* the reaction CH3C(CH)(O)O* → CH3C(C)(O)O* + H* on Ir(100): harmonic transition-state theory on optB88-vdW//rev-vdW-DF2 (remark: the same calculation in rev-vdW-DF2 missed its lab check on barriers) log10 of the forward rate constant in s⁻¹ at 200 °C 5.7, log10 of the forward rate constant in s⁻¹ at 300 °C 7.1, log10 of the forward rate constant in s⁻¹ at 400 °C 8.0, log10 of the reverse rate constant in s⁻¹ at 300 °C, per site at unit coverages 7.0
* gas-phase abstraction Ir(acac)(cod) + CH3 → Ir(CH3C(O)CHC(CH2)O)(cod) + CH4, acac: acetylacetonate, cod: 1,5-cyclooctadiene: ωB97M-V//ωB97X-D3(BJ) (remark: this method missed its lab check on activation energies) doublet TS enthalpy relative to isolated reactants (T = 298 K) 39.6 kJ/mol
* elementary step Ti(CH<sub>2</sub>)Cl<sub>3</sub>* → TiCl<sub>3</sub>* + CH<sub>2</sub>* on Ti<sub>5</sub>Si<sub>3</sub>(0001) with mixed Si/Ti termination: RPBE//rev-vdW-DF2 (remark: this method puts whole depositions too far uphill; the program warned about an electronic state) reaction energy with each species adsorbed separately -1.37 eV
* [TiCl(OH)<sub>4</sub>]2- in aqueous media, trigonal bipyramidal, doublet: B3LYP-D4/C-PCM with no outer waters maximum harmonic frequency ω<sub>max</sub> 3791 cm⁻¹
* gaseous RuCp(CO)2, name: dicarbonyl(cyclopentadienyl)ruthenium: binary-encounter-Bethe (BEB) theory on G0W0 levels//ωB97X-D3(BJ) (remark: not checked against measurements) total electron ionization cross section at 8 eV 0.0886 Å², total electron ionization cross section at 10 eV 0.829 Å², total electron ionization cross section at 12 eV 2.18 Å², total electron ionization cross section at 15 eV 4.35 Å², total electron ionization cross section at 20 eV 9.18 Å², total electron ionization cross section at 30 eV 16.4 Å²
* 3C-SiC (F-43m), V on C's site, charge +1, 2 unpaired electrons, V relaxed off the site, like an interstitial beside a vacancy, no free-carrier scattering, 1e20 defects/cm³: PBEsol (partly with r2SCAN force constants) + T-matrix and Boltzmann transport (remark: the same calculation in r2SCAN missed its lab check on dopants that give free carriers; the defect's scattering is probably a little low; leaves out scattering by the defect's spin or reorientation; may not be converged in the phonon mesh; sensitive to a small gap between the defect's levels) lattice thermal conductivity at room temperature with a boundary scattering length of 20 nm 24.4 W/m·K, lattice thermal conductivity at room temperature with a boundary scattering length of 100 nm 45.3 W/m·K, lattice thermal conductivity at room temperature with a boundary scattering length of 1000 nm 67.7 W/m·K
* O interstitial near the m-HfO<sub>2</sub>(001)/a-SiO<sub>2</sub> interface, 5.5 Å into the amorphous SiO2 from interface 1, bonded to 1 O at charge +2, bonded to 2 Si at charge -2: HSE06 (remark: one site in one model; the defect moves or rebonds away from this site; its depth differs with its charge; this method missed its lab check) isotropic O-17 hyperfine coupling constant of the atom with the largest spin density, charge state +2 -41.2 MHz
* BH<sub>3</sub>* → BH<sub>2</sub>* + H* on Mo(321) precovered with 3.0 (CH<sub>3</sub>)<sub>3</sub>CN/nm², 1.67 nm² cell: optB88-vdW//rev-vdW-DF2 (remark: the same calculation in rev-vdW-DF2 missed its lab check on clean surfaces' barriers; the layer has a lower arrangement that the search missed; counts from the reactant's rearranged layer; the search may have missed a lower arrangement of the layer; the clean surface's cell may differ in width) transition-state destabilization relative to the clean surface, both energies referenced to the gas (positive = less stable) -0.26 eV
* gas-phase dissociative electron attachment e⁻ + SnH2(NMe2)2 → SnH2(NMe2)⁻ + NMe2: CCSD(T)//ωB97X-D3(BJ) (remark: not checked against measurements) 0 K thermochemical threshold energy 0.67 eV
* amorphous In-Ga oxide (In:Ga = 3:1), O atom (bonded to 4 In at 2.10 to 2.44 Å), defect-free, quenched sample 7: HSE06 on r2SCAN geometries (remark: such values missed their lab check; a learned potential made the glass) C_Q (e²qQ/h) of ¹⁷O 2.99 MHz
* m-HfO<sub>2</sub>, C substituting for O neighboring Sn substituting for Hf, on the O site with 3 Hf neighbours at a mean 2.08 Å, net spin 1 μB at charge +3 and 0 μB at charge +2: r2SCAN + one-dimensional multiphonon theory with HSE06 coupling (remark: it has rearranged away from the named sites; one charge is never the lowest (negative U); other routes probably dominate; such values missed their lab check badly, and real capture can be far faster) direct non-radiative multiphonon capture cross-section for electrons at room temperature, defect initially in charge state +3 3.4e-20 cm²
* Pd<sub>2</sub>Si (P-62m), Mn substituting for Pd, the lowest of the inequivalent sites, rich limits set by the pure elements or spontaneous vacancies, ignoring other compounds: r2SCAN (remark: not checked against measurements) solution energy of Mn under Pd-rich conditions, relative to bulk Mn 0.43 eV, solution energy of Mn under Si-rich conditions, relative to bulk Mn -0.60 eV
* boron atom adsorbed on the Si termination of NiSi<sub>2</sub>(111), 2.0 B atoms/nm², most stable site: BEEF-vdW on rescaled rev-vdW-DF2 geometries (remark: the same calculation in rev-vdW-DF2 missed its lab check on pure metals) binding energy of B to the surface with respect to gaseous BH<sub>3</sub> minus 3/2 H<sub>2</sub> (negative when exothermic) 0.98 eV
* CH<sub>2</sub>NH<sub>2</sub>(ads) → CHNH<sub>2</sub>(ads) + H(ads) on Al/Cu-terminated η2-CuAl(001) in the b < c < a axis setting: optB88-vdW//rev-vdW-DF2 (remark: the same calculation in rev-vdW-DF2 missed its lab check; a much lower path may exist) reaction barrier measured from the adsorbed reactant 1.70 eV
* amorphous mixed oxide of indium, gallium and zinc in the atomic proportions 2:1:3, In atom (bonded to 5 O; to 4 O without the defect; 3.63 Å from the defect) at interstitial H (charge -1; as H on metal; nearest metals Zn at 1.7 Å, Zn at 1.7 Å, Zn at 2.5 Å, Zn at 2.7 Å and In at 3.0 Å): r2SCAN (remark: such values missed their lab check, which had only other elements; a learned potential made the glass; usually not the lowest form at this charge; includes a lasting rearrangement of the glass) C_Q (e²qQ/h) of ¹¹⁵In -256 MHz, asymmetry parameter η of the electric field gradient tensor 0.87
* reaction RuO<sub>4</sub>* → RuO<sub>3</sub>* + O* on Ru/Si-terminated CsCl-type RuSi(110) precovered with 12.3 O per nm², 0.97 nm² cell: harmonic transition-state theory on optB88-vdW//rev-vdW-DF2 (remark: the same calculation in rev-vdW-DF2 missed its lab check on clean surfaces' barriers; the layer has a lower arrangement that the search missed; the barrier may be too high, as the path starts above the reactants' lowest state; the surface itself rearranges; the layer rearranges into a higher form than its reference, and a lower one may exist; the search may have missed a lower arrangement of the layer; may include a further rebuilding of the surface; any barrier to entering the layer is left out; an earlier saddle may be higher; may be too fast, as any rise to the separated fragments isn't counted) base-10 logarithm of the reaction probability per incident gas molecule at 300 °C, if not blocked by the layer 0.0
* amorphous mixed oxide of indium, gallium and zinc in the atomic proportions 2:3:1, O atom (neighbours Ga at 1.87 Å (which has 4 O), Zn at 1.89 Å (4 O), In at 2.15 Å (6 O), In at 2.20 Å (6 O); 3.97 Å from the defect) at an O vacancy (charge 0; the missing O was bonded to 1 In and 2 Ga; nearest metals In at 1.3 Å, Ga at 1.8 Å, Ga at 2.4 Å, In at 3.3 Å and Zn at 3.5 Å), 1 eV broadening, energy scale calibrated to ZnO's measured peak: LAK with a full core hole on r2SCAN geometries (remark: not checked against measurements; a learned potential made the glass) peak absorption cross section at the oxygen K edge (1st peak out of 2) 0.96 Mb, σ<sub>abs</sub> at O K-edge peak 2 of 2 0.72 Mb
* (1 1 1) Ga<sub>2</sub>O<sub>3</sub> surface (C2/m), β-gallia-type structure, axes b < c < a, β = 104°, 17.9 Å slab, relaxed in the 1×1 cell, cut between atomic planes 1.16 Å apart, with O outermost on both sides, on one of the slab's two faces, for the O atom 0.38 Å below the outermost atom: r2SCAN (remark: a lower structure may be missing) out-of-plane displacement Δz from the bulk site (positive outward) -0.24 Å, displacement parallel to the surface from the ideal bulk site 0.41 Å, q<sub>Bader</sub> -1.27 e, shortest O-Ga interatomic distance 1.876 Å
* the gas-phase addition OsO4 + HBr → OsO3(OH)Br: transition-state theory with Eckart tunneling on ωB97M-V//ωB97X-D3(BJ) (remark: not checked against measurements; may be far slower at low pressure) log10 of the ratio of reaction rate to collision rate at 100 °C in the high-pressure limit -15.3, log10 of the ratio of reaction rate to collision rate at 200 °C in the high-pressure limit -12.7, log10 of the ratio of reaction rate to collision rate at 300 °C in the high-pressure limit -11.0, log10 of the ratio of reaction rate to collision rate at 400 °C in the high-pressure limit -9.8
* SiHI<sub>2</sub> adsorbed on Si-terminated IrSi(011) (axes b < a < c) precovered with 8.3 I per nm², 1.57 nm² cell: r2SCAN+rVV10//rev-vdW-DF2 (remark: the same calculation in rev-vdW-DF2 missed its lab check on clean surfaces; the layer rearranges into a higher form than its reference, and a lower one may exist; an adsorbed state may be short-lived) E<sub>form</sub> (ref. HI(g), SiH<sub>4</sub>(g), H<sub>2</sub>(g)) -0.54 eV, change in E<sub>ads</sub> with respect to the pristine surface (positive = less strongly bound) 3.24 eV
* Si(110), with one H on each top Si atom, etch step (*Si)(*SiH)2SiH + NF2(g) → (*Si)(*SiH)2Si• + NHF2(g) (NF2• taking H), 1.25 nm² cell: HSE06-D3(BJ)//r2SCAN+rVV10 with a CCSD(T) cluster correction (remark: not checked against measurements) binding energy of the reactant to the surface (negative if bound) -0.10 eV, net energy change from isolated reactants to isolated products 0.12 eV, energy of the adsorbed products relative to the separated reactants -0.05 eV, E<sub>des</sub> of the gaseous product 0.17 eV
* amorphous In-Ga-Zn oxide (In:Ga:Zn = 1:2:1), Ga atom (bonded to 4 O at 1.83 to 1.85 Å), defect-free, quenched sample 5: HSE06 on r2SCAN geometries (remark: such values missed their lab check; a learned potential made the glass; the sign means little, as η is near 1) ⁷¹Ga quadrupole coupling C_Q (eQV_zz/h) 12.3 MHz
* wurtzite GaN (P63mc), Cd on Ga's site next to Cd on Ga's site, charge -1, spin 1/2, about Cs symmetry, nucleus: Ga with 4 N at 1.92 to 1.96 Å, 5.04 Å from the atom with the most spin, mean of 2 alike: HSE06 (remark: the isotropic part lacks core polarization) A<sub>iso</sub>(⁶⁹Ga) -10.2 MHz, Ga-69 dipolar hyperfine constant A<sub>dip</sub> (A∥ = A<sub>iso</sub> + 2A_dip) 1.06 MHz
* the reaction Si2H6* → 2 SiH3* on Si-terminated MnP-type RhSi(011) (axes b < a < c) precovered with 12.6 Si per nm², 1.58 nm² cell: RPBE//rev-vdW-DF2 (remark: the search may have missed a lower arrangement of the layer; the reactant is unbound in this method, so this means little) reaction barrier measured from the adsorbed reactant 0.99 eV